Computed values

orthorhombic ordered Cd₀.₂₅Zn₀.₇₅Se (space group Amm2), point defect Sb_Se (next to 2 Cd and 2 Zn), 1 out of 16 by DFT (PBEsol) (remark: doubtful: the moment doesn't fit the electron count, so bands are partly filled on this k-mesh) → theoretical HOMO-LUMO gap 0.000 eV
tetragonal Cs₄RhO₄ (space group I4/m), point defect N_O, 1 out of 16 by optPBE-vdW (remark: not the ground state; doubtful: it includes the strain energy of another functional's geometry) → substitution energy 3.74 eV
trigonal Lu₂O₂Se (space group P3̄m1), (112̄0) surface, thickness t = 7.4 Å by TM (remark: doubtful: it includes the strain energy of another functional's geometry) → surface formation energy 1.31 J/m²
hexagonal La₃Rh₂AgIn₃ (space group P6̄2m), (101̄0) surface, thickness t = 6.5 Å by r2SCAN meta-GGA → average nearest-neighbor distance ⟨dNN⟩ 2.819 Å, geometric slab thickness excluding atomic radii 5.359 Å, shortest interatomic contact 2.732 Å
tetragonal Fe₅Co₃Pd₂ (space group P4/mmm), (101) surface, thickness t = 8.1 Å by HSE06 hybrid DFT → density of states within about 0.2 eV of the Fermi energy 0.249 states/eV per atom, spin polarisation near the Fermi level -13.48 %
monoclinic ordered WTe₁.₅S₀.₅ (space group Cm) by r2SCAN+rVV10 → me* 0.50 m₀
ScHfZn2 (space group P4/mmm), neutral Zn-on-Hf antisite, 32-atom cell by r2SCAN meta-GGA → average outward breathing displacement of the defect's nearest neighbours -0.046 Å, maximum host-atom displacement 0.080 Å
monoclinic ReMoS3Se (space group No. 8), neutral S-on-Re antisite defect (next to 6 S), vs. pure elements, 24 atoms/cell by HSE06+D3(BJ) (remark: doubtful: it includes the strain energy of another functional's geometry) → E_form 3.29 eV
YScIn2N4 (space group I-4m2), (100) surface, 9.4 Å film by HSE06 hybrid DFT → ionization potential (IP) 4.31 eV
tetragonal MgScZr (space group P4/nmm), point defect Oᵢ⁰, supercell size: 24 atoms by r2SCAN meta-GGA → maximum host-atom displacement 0.043 Å
triclinic AgTl₂AsSe₄ (space group P1), point defect Pb_Ag, 1 out of 4 by r2SCAN+rVV10 → theoretical maximum gap around the Fermi energy 0.756 eV, theoretical HOMO-LUMO gap 0.000 eV
monoclinic Hg₈SeS₃Te₄ (space group C2) by r2SCAN meta-GGA → formation energy -0.19 eV/atom
tetragonal Cs₅AuBr₄ (space group I4/mmm) by r2SCAN+SOC → me* 0.54 m₀
rhombohedral Ti₃W₄ (space group R3̄m), (0001) surface, thickness t = 19.0 Å by DFT (PBEsol) → density of states within about 0.2 eV of the Fermi energy 0.919 states/eV per atom
trigonal InGaNAs (space group P3m1) by r2SCAN meta-GGA → length of lattice vector a 3.766 Å, c lattice constant 6.181 Å, ρ 5.980 g/cm3, average nearest-neighbor distance ⟨dNN⟩ 2.137 Å, shortest interatomic contact 1.954 Å
orthorhombic Sc₂InN₃ (space group Pmmn), (010) surface, thickness t = 9.1 Å by r2SCAN meta-GGA → CBM depth below vacuum 2.57 eV
trigonal SnTe₂ (space group P3̄m1), point defect Sn_Te⁰, 27-atom cell, Te-rich growth conditions by r2SCAN+D3(BJ) → E_form 0.84 eV
trigonal BeZn₃Te₄ (space group P3m1), point defect B_Be, 1 out of 4 by HSEsol (remark: doubtful) → total magnetic moment per cell 0.500 μB, largest atomic spin magnetic moment 0.119 μB
CoSn2 (space group I4/mcm), Sc substituting for Co, 1 in 8 by TASK → density of states within about 0.4 eV of the Fermi energy 0.550 states/eV per atom
hexagonal CoNi₅ (space group P6̄m2), (112̄0) surface, thickness t = 3.7 Å by HSE06 hybrid DFT → theoretical bandgap 0.00 eV
chalcopyrite AgAlSe₂, point defect Co_Al, 10% Co substitution by r2SCAN meta-GGA → total magnetic moment per cell 3.998 μB, largest atomic spin magnetic moment 2.513 μB
Na4Ag2SbBi (space group Amm2) by DFT-LDA → theoretical bandgap 0.49 eV
tetragonal Co₂NiAl₃ (space group P4/mmm) by MEAM (force field) → volume per atom 11.8 Å3/atom
tetragonal Sc₄ZrCu (space group P4/mmm) by r2SCAN+rVV10 → density of states within about 0.4 eV of the Fermi energy 1.218 states/eV per atom
CaV2O6 (space group C2/m), Ta substituting for Ca, 16.7% Ta by HSE06 hybrid DFT → theoretical HOMO-LUMO gap 2.442 eV, total magnetic moment per cell 3 μB, largest atomic spin magnetic moment 0.760 μB
triclinic SnGeS₂Se₂ (space group P1) by SCAN → me* 0.39 m₀
rhombohedral LaFe (space group R3̄m), point defect Zr_La, 1 out of 14 by HSE06 hybrid DFT → density of states within about 0.4 eV of the Fermi energy 0.722 states/eV per atom, spin polarisation near the Fermi level -15.37 %, total magnetic moment per cell 26.16 μB, largest atomic spin magnetic moment 2.735 μB
tetragonal Au₆Cu (space group I4/mmm) by DFT (PBEsol) (remark: doubtful: the cells may differ in a second way, such as a distortion that only some of them made, so their differences needn't come from the stated change) → density of states within about 0.4 eV of the Fermi energy 0.308 states/eV per atom, polycrystalline shear modulus in the Voigt-Reuss-Hill approximation 29.24 GPa, E_VRH 83.09 GPa, highest Gamma-point phonon wavenumber of the calculated cell 200.4 cm⁻¹
monoclinic CuIrS₂ (space group C2/m) by r2SCAN meta-GGA (remark: doubtful) → me* 0.44 m₀
monoclinic MnCo₂Ni₁₂ (space group C2/m) by MACE-MPA-0 (machine-learned potential) → bulk modulus B 200 GPa
monoclinic CaMg₅AlIn (space group C2/c) by DFT (PBEsol) (remark: doubtful) → density of states within about 0.4 eV of the Fermi energy 0.357 states/eV per atom
KNa2VO4 (space group I-42m), Cs substituting for Na, 1 in 8 by HSE06 hybrid DFT → substitution energy 0.81 eV